NbHfLaO6 (space group P-31c), -0.5% equibiaxial strain in (0001) | SevenNet-l3i5+D3(BJ) (machine-learned potential) | energy difference ΔE with respect to the unstrained lattice: 0.600 meV per atom | mean in-plane stress σ∥ (positive = tensile): -1.345 GPa